Simulation summary

- monoclinic HfO₂ (space group P2₁/c, monoclinic), barium–tin complex (Ba_Hf–Sn_Hf), charge -1, spin 1/2, about C1 symmetry, nucleus: O with 1 O at 2.04 Å and 3 Hf at 2.11 to 2.23 Å, with the most spin: DD-PBE0 on HSE06 geometries ¹⁷O isotropic hyperfine coupling constant -74.1 MHz, electron–nuclear dipolar coupling constant T for ¹⁷O (A∥ = A_iso + 2T) -88.5 MHz, C_Q(¹⁷O) -7.52 MHz, spin-up minus spin-down electron count in the atom's Voronoi cell 0.534 electrons
- α-Al₂O₃, fluorine–germanium complex (F_O–Ge_Al), charge +1, spin 1/2, about C1 symmetry, nucleus: O with 3 Al at 1.85 to 1.99 Å and 1 Ge at 1.89 Å, 1.89 Å from the atom with the most spin: r²SCAN on HSE06 geometries (remark: this charge is never the stable one; in a test radical the isotropic part was over 25% off the all-electron value) ¹⁷O isotropic hyperfine coupling constant -97.6 MHz, electron–nuclear dipolar coupling constant T for ¹⁷O (A∥ = A_iso + 2T) -19.2 MHz
- monoclinic ZrO₂ (space group P2₁/c, monoclinic), bismuth-for-zirconium substitution (Bi_Zr), charge 0, spin 1/2, about C1 symmetry, nucleus: O with 3 Zr at 2.16 to 2.24 Å and 1 Bi at 2.27 Å, 2.27 Å from the atom with the most spin: HSE06 (remark: this charge is never the stable one) ¹⁷O isotropic hyperfine coupling constant -58.3 MHz, electron–nuclear dipolar coupling constant T for ¹⁷O (A∥ = A_iso + 2T) -23.0 MHz, C_Q(¹⁷O) -2.54 MHz, η 0.23, spin-up minus spin-down electron count in the atom's Voronoi cell 0.138 electrons, site-projected net spin of s character (PAW sphere) 0.008 electrons